Simulation summary

Calculations on an O atom (bonded to 1 In and 2 Ga; 3.60 Å from the defect) at an O vacancy with one H 2.9 Å away (charge -1; as H on metal; the missing O was bonded to 4 Ga; the metals nearest to the vacant site are Ga at 1.4 Å, Ga at 1.5 Å, Ga at 2.4 Å, Ga at 3.5 Å and Ga at 3.8 Å) in amorphous In-Ga-O with In:Ga = 1:5 with LAK on r2SCAN geometries (remark: such values missed their lab check; a learned potential made the glass; metals trap two of the electrons, and in HSE06 such forms are almost never as stable as charge +1) yield an oxygen-17 quadrupolar coupling C_Q of 5.27 MHz. Calculations on the reaction Hacac* → acac* + H* on Co/Si-terminated CoSi2(110) (Hacac: acetylacetone (enol), acac: acetylacetonate) with rev-vdW-DF2 (remark: not checked against measurements) yield a reaction energy for separately adsorbed reactants and products of -0.42 eV. Calculations on subsurface interstitial Cl under the Al-terminated NiAl(100) surface (1.5 Cl atoms/nm², most stable site 2.15 to 4.3 Å deep) with rev-vdW-DF2 (remark: this method missed its lab check on pure metals; a host atom moved far off its site; metastable, as a structure with a displaced host atom lies over 1 eV lower) yield an energy relative to adsorbed Cl of 7.15 eV. With RPBE, we obtain for Cl diffusion along the Σ11 (113)[1-10] symmetric tilt grain boundary in fcc Au (remark: the same calculation in r2SCAN missed its lab check) an energy of substitutional Cl relative to the lowest-energy Cl configuration there of 0.27 eV, an energy difference between the substitutional Cl–vacancy pair on Au sites and the most stable state of Cl there of 0.00 eV and an energy of the Cl interstitial/interstitialcy relative to the lowest-energy Cl configuration there of 1.50 eV. With HSE06 on r2SCAN+rVV10 geometries, we obtain for Pca2₁ ZrO2 with 6.25% In on cation sites, compensated by vacancies on 1.56% of O sites (clamped to the polar phase's (111) plane at -2% biaxial strain, in its own lowest orientation, one quasi-random Zr30In2O63 cell) (remark: not checked against measurements) an energy above the polar Pca2_1 film of 0.1 meV per formula unit. Calculations on thermal atomic layer deposition of Ir by sequential exposure of Ir(100) to (η⁵-C₅H₅)Ir(C₂H₄)₂ and O3 (doses: 10 Pa for 2 s then 100 Pa for 10 s, with 5 s purges) with a mean-field microkinetic model on rev-vdW-DF2 (worse than guessing on published processes) (remark: this model missed its lab check; the model has no sink for the precursor's carbon, so any that stays limits growth; self-limited growth) yield a net growth per cycle of iridium at a deposition temperature of 200 °C of 2.2 atoms/nm² and a net growth per cycle of iridium at a deposition temperature of 300 °C of 2.2 atoms/nm². With RPBE on rescaled r2SCAN geometries, we obtain for a free-standing (101) slab, 0.83 nm thick, of Al3Zr in I4/mmm, no. 139 (D023 structure, 17 atomic layers, both faces Al-terminated and cut 0.49 Å above the next Al layer, 300 K, current along [1-1-1]) (remark: not checked against measurements) a ballistic-limit G/W of 3.58 G₀/nm, a ballistic Landauer conductance per cross-sectional area G/A of 0.332 ×10¹⁵ S/m², a ballistic conductance per area normalized to the bulk value of 1.09 and a bulk-normalized conductivity (CRTA, same τ as bulk) of 0.467. With r2SCAN+rVV10 on rev-vdW-DF2 geometries, we obtain for an ordered monolayer of C6H6O (R-OH → RO* + ½ H2, R = phenyl) on adsorbate-free Ta(110) surface (5.21 molecules per nm², 2 per cell) (remark: not checked against measurements) an energy change per molecule on reaction of the gas with the uncoated surface (negative if energy is released) of -2.52 eV and a work function of the surface without the monolayer of 5.02 eV. With ωB97M-V//ωB97X-D3(BJ), we obtain for the gas-phase abstraction Nb((CH3)3CN)(N(CH3)2)3 + OH → Nb(CH3C(CH2)(CH3)N)(N(CH3)2)3 + H2O (remark: this method missed its lab check on activation energies) a ΔH‡(298 K) relative to separated reactants on the doublet surface of -10.6 kJ/mol. Calculations on the gas-phase dissociative electron attachment e⁻ + HfCl4(PH3) → HfCl3(PH3) + Cl⁻ with CCSD(T)//ωB97X-D3(BJ) (remark: not checked against measurements) yield a thermochemical threshold E_th(0 K) of 1.57 eV. Calculations on the formation of RhH(Me-amd)(SH)(CO) from Rh(Me-amd)(CO) and H2S by gas-phase oxidative addition (Me-amd: N,N'-dimethylacetamidinate) with transition-state theory with Eckart tunneling on PW6B95-D3(BJ)//ωB97X-D3(BJ) (remark: the same calculation in ωB97M-V missed its lab check on rates; in ωB97M-V at 300 °C it's limited by collisions, so only an upper bound; overstated, as the saddle lies below the reactants; may be far slower at low pressure) yield a log₁₀ of the second-order rate constant (cm³ molecule⁻¹ s⁻¹) in the infinite-pressure limit at 100 °C of -9.4, a log₁₀ of the second-order rate constant (cm³ molecule⁻¹ s⁻¹) in the infinite-pressure limit at 200 °C of -9.3, a log₁₀ of the second-order rate constant (cm³ molecule⁻¹ s⁻¹) in the infinite-pressure limit at 300 °C of -9.3 and a log₁₀ of the second-order rate constant (cm³ molecule⁻¹ s⁻¹) in the infinite-pressure limit at 400 °C of -9.3. Calculations on a complex of hydrogen with silicon-site phosphorus close to where HfO2 meets (001)-oriented Si (3.1 Å into the Si from interface 1, the upper (001) face of Si against HfO2) with HSE06 (remark: one site in one model; its depth differs with its charge; this method missed its lab check) yield an isotropic HFCC (29Si) of the atom with the largest spin population, charge state +1 of -431.0 MHz. Calculations on an O vacancy near the interface of an amorphous Al2O3 layer on a MoS2 monolayer (6.3 Å into the amorphous Al2O3 from interface 2, at a site bonded to 3 Al) with r2SCAN+rVV10 (remark: one site in one model; one charge is only metastable; includes a wider rearrangement of the stack; not converged with the cell's size; an unsure charge correction; a lower structure may be missing; the same calculation in HSE06 missed its lab check) yield a thermodynamic charge transition level ε(+2/+1) relative to the valence band maximum of monolayer MoS2 of 4.24 eV. With ωB97M-V//ωB97X-D3(BJ), we obtain for the reactant complex of the gas-phase ligand exchange WH2Cp2 + Al(C2H5)3 → WH(C2H5)Cp2 + AlH(C2H5)2 (singlet) (remark: not checked against measurements) a ΔH_298 with respect to the isolated reactants of -83.5 kJ/mol. Calculations on the band of the antisymmetric C-H stretch of CH3 bonded to Si (6 modes per cell) at the reacting site after the step O-H* + SiMe3(NMe2) → O-SiMe3* + HNMe2 on hydroxylated (001) face of monoclinic-phase ZrO2 with bridge-bonded OH at an areal density of 7.5 nm⁻² (1.1 nm² cell) with r2SCAN+rVV10 (remark: not checked against measurements; the product may have lower forms) yield an I_IR per cell (E ⊥ surface) of 23 km/mol. Calculations on a surface Ti atom (bonded to 2 H and 9 Ti, and to C and N of the adsorbate; 0.3 Å above the adsorbate-free surface's top heavy atom; one of 2 alike) beside reacted SiMe3(NHSiMe3) (split into C6H12NSi2 (on Ti) and 7 × H (on Ti)) on bare Ti(0001) slab (coverage 0.84 per nm²) with r2SCAN on r2SCAN+rVV10 geometries (remark: other products may be lower) yield a ground-state Bader charge of Ti of 1.08 e and a net Bader charge of the core-ionized titanium atom, core-hole charge included of 0.52 e. With HISS, we obtain for Au on Si's site next to interstitial O in diamond cubic Si in Fd-3m (net spin 0 μB at charge +1 and 1 μB at charge 0) (remark: from an extrapolated curve; such barriers missed their lab check, and real ones can be far lower) a classical thermal barrier for electron capture from the 1D configuration-coordinate model, starting charge state +1 of 1.87 eV and a height of the crossing point above the initial-state minimum in the configuration coordinate diagram, hole capture at q = 0 of 0.16 eV. With RPBE//r2SCAN+rVV10, we obtain for the etch step NF3(g) → 2 F (each on 1 Sn) + NF (on 1 O) (NF3 breaking its N-F bond) on bare rutile SnO2(110) (1.29 nm² cell) (remark: not checked against measurements; sensitive to the slab's thickness) an adsorption energy ΔE_ads of the unreacted species (more negative = more strongly bound) of 0.15 eV and a reaction energy from separated reactants to product of -2.63 eV. Calculations on the lithium–zinc complex (Li_Zn–Zn_Ga) in InGaZnO4 in P2/m, no. 10 (Ga and Zn ordered in rows, charge +1, spin 3/2, about C1 symmetry, nucleus: Li with 5 O at 1.91 to 2.31 Å, part of the defect, 1.97 Å from the atom with the most spin) with r2SCAN on HSE06 geometries yield a ⁷Li Fermi contact coupling A_iso of -2.03 MHz, an axial component b of the ⁷Li hyperfine tensor (A∥ = A_iso + 2b) of 0.84 MHz, a quadrupole coupling constant χ(⁷Li) of 0.11 MHz and a net unpaired spin inside the atomic Voronoi polyhedron of -0.010 electrons. With DD-PBE0 on HSE06 geometries, we obtain for the iron–germanium complex (Fe_Ga–Ge_Ga) in monoclinic Ga2O3 (charge +1, spin 5/2, on the Ga site with 4 O at a mean 1.84 Å and the Ga site with 6 O at a mean 2.00 Å, about C1 symmetry, nucleus: Fe with 6 O at 1.93 to 2.22 Å, part of the defect and with the most spin) (remark: transition-metal guests' couplings missed their lab check; the orbital term is left out, and may be large) an isotropic ⁵⁷Fe hyperfine coupling constant A_iso of -21.0 MHz and an anisotropic ⁵⁷Fe hyperfine coupling constant b (A∥ = a + 2b) of 0.11 MHz. With optB88-vdW//rev-vdW-DF2, we obtain for dissociation of adsorbed SiH3Cl into SiH3* and Cl* on the Ru/Si-terminated (110) surface of CsCl-type RuSi at a Cl precoverage of 7.2 nm⁻² (0.97 nm² cell) (remark: the same calculation in rev-vdW-DF2 missed its lab check on clean surfaces' barriers; the saddle has no imaginary mode on a rigid slab; the surface itself rearranges; the layer rearranges into a higher form than its reference, and a lower one may exist) a reverse reaction barrier with respect to separately adsorbed products of 0.61 eV, a transition-state energy relative to the gas-phase reactant of 0.12 eV and a transition-state energy relative to that on the clean surface, both referenced to the gas phase of 0.79 eV. With r2SCAN ΔSCF, we obtain for an O atom (neighbours Zn at 1.93 Å (which has 4 O), Zn at 1.95 Å (4 O), Zn at 2.17 Å (4 O), In at 2.20 Å (5 O); 2.61 Å from the defect) at an O vacancy (charge +2; the missing O was bonded to 1 In and 3 Zn; nearest metals In at 1.9 Å, Zn at 2.2 Å, Zn at 2.6 Å, Zn at 3.0 Å and Zn at 3.3 Å) in amorphous In-Zn oxide (In:Zn = 1:1) (remark: not checked against measurements; a learned potential made the glass; includes a lasting rearrangement of the glass; without the cell's charged background, about 0.2 eV higher per unit of positive charge) a ΔE_B(O 1s) with respect to the pristine-film O average of 0.17 eV. Calculations on the gas-phase dissociative ionization e⁻ + CoCp(C2Me2) → CoCp + MeC≡CMe⁺ + 2 e⁻ (C2Me2: 2-butyne) with PBE0-D3(BJ)//ωB97X-D3(BJ) (remark: not checked against measurements; a ground state's spin is unsure) yield a thermochemical threshold E_th(0 K) of 11.21 eV. With rev-vdW-DF2, we obtain for the band of the bend of OH bonded to two Hf (the 3rd highest in wavenumber of 4 such; 4 modes per cell) at the reacting site after the step O-H* + HfCl4 → O-HfCl3* + HCl on hydroxylated (001) face of monoclinic-phase HfO2 with bridge-bonded OH at an areal density of 7.6 nm⁻² (1.1 nm² cell) (remark: such values missed their lab check in r2SCAN+rVV10; the product may have lower forms) an intensity-weighted mean harmonic frequency of 746 1/cm. Calculations on barium incorporated on the aluminum sublattice (Ba_Al) in Al7BN8 in Cm, no. 8 (an ordered alloy, on the 4b site with 4 N neighbours at a mean 1.90 Å) with r2SCAN with HSE06 band edges (remark: an unsure finite-size correction; the host's gap may be too narrow; this method missed its lab check) yield a trap level E_t − E_v (3+/2+) of 0.78 eV and a trap depth E_c − E_t (3+/2+) of 4.31 eV. With r2SCAN, we obtain for vacancy-mediated migration of nickel in Nb4N3 in I4/mmm, no. 139 (on Nb's site, paired with a vacancy of Nb) a Bader charge of Ni in the lowest-energy configuration of -0.22 e, a m_Ni, lowest-energy state of 0 μB, a ground-state relaxation volume of -4.6 Å3, a shortest Ni-N distance in the lowest-energy state of 2.41 angstrom and a shortest Ni-Nb distance in the lowest-energy state of 2.58 angstrom. With r2SCAN molecular dynamics, we obtain for the recoil ejection of N from the surface of TiN(111), with a full layer of O in the places of the next N (kick along the outward normal to the N atom, which has 6 N-Ti bonds to the surface and lies 2.18 Å below the highest atom, 0.93 nm² cell at 0 K, one trajectory after a recoil of 18.31 eV) a restoring force on the nitrogen atom at t = 37.29 fs of 1.37 eV/Å, a restoring force on the nitrogen atom at t = 48.36 fs of 0.06 eV/Å, a restoring force on the nitrogen atom at t = 57.92 fs of -0.15 eV/Å and a restoring force on the nitrogen atom at t = 69.2 fs of 0.06 eV/Å. Calculations on the band of the Mo-O stretch of O bonded to Mo (mixed with the bend of OH bonded to Si; one mode per cell) at the reacting site after the step O-H* + MoO2Cl2 → O-MoO2Cl* + HCl on 4H-SiC(0001) surface with each topmost Si atom terminated by one OH group (1.0 nm² cell) with r2SCAN+rVV10 (remark: an idealized termination; the product may have lower forms) yield a harmonic wavenumber of 976 1/cm and a harmonic frequency with H replaced by D of 974 1/cm. Calculations on the reaction H2* → 2 H* on Si-terminated TaSi2(10-12) precovered with 15.7 H per nm² (1.53 nm² cell) with r2SCAN+rVV10//rev-vdW-DF2 (remark: the same calculation in rev-vdW-DF2 missed its lab check on clean surfaces' barriers; the layer has a lower arrangement that the search missed; the surface itself rearranges; counts from the reactant's rearranged layer; the search may have missed a lower arrangement of the layer; DFT didn't follow the whole path; the clean surface's value is doubtful) yield a transition-state energy relative to that on the clean surface, both referenced to the gas phase of 0.41 eV. With rev-vdW-DF2, we obtain for the band of the O-H stretch of hydrogen-bonded OH bonded to Hf and Si (one mode per cell) at the reacting site before the step O-HfBr3* + H2O → O-HfBr2(OH)* + HBr (earlier: HfBr4 binds at O-H and loses Br as HBr) on Q³ α-cristobalite SiO2(101) surface (4.9 SiOH nm⁻²) (1.6 nm² cell) (remark: not checked against measurements) an I_IR per cell (E ⊥ surface) of 1.1 km/mol. With RPBE ΔSCF on r2SCAN+rVV10 geometries, we obtain for a C atom (in C2H6N; bonded to 3 H and N; one of 4 alike) of the adsorbed product of the step Ti(NMe2)3* → Ti(NMe2)2* + NMe2* (earlier: Ti(NMe2)4 dissociates at its bond to NMe2) on bare Mo(110) slab (coverage 0.89 per nm²) (remark: its lab check passed, but had no case like this; the product may have lower forms) a C 1s binding energy (referenced to the Fermi level, calibrated to one measured line) of 285.45 eV. With HSE06, we obtain for C on O's site with added H near the interface of amorphous SiO2 on amorphous InGaZnO4 (model 2) (3.4 Å into the amorphous InGaZnO4 from interface 2) (remark: one site in one model) a net spin magnetic moment in charge state +2 of 1 μB and a Hirshfeld spin population of the most spin-polarized atom, C, charge state +2 of 0.48 μB.